Simulation summary

AgGeInSe₄ (I4̄) / DD-r2SCANH / calculated band gap 2.14 eV; vs measured: AgGeInSe4 (tetragonal): band gap 1.58 eV
Li2SnO3 (Cmmm), +2.4% uniaxial strain along [100], other dimensions held / HSE06 / calculated band gap 3.98 eV